monoanion [Ce(SO₄)₂(H₂O)₆]⁻ in water solution, tricapped trigonal prismatic, doublet, ligand bound by 3 sulfuryl O; ligand, in any protonation state: sulfate / B3LYP-D4/C-PCM with no outer waters / shortest bond length from Ce to the ligand's sulfuryl O 2.461 Å / longest bond length from Ce to the ligand's sulfuryl O 2.579 Å / shortest cerium–water bond length 2.606 Å / longest Ce–O(H2O) bond 2.643 Å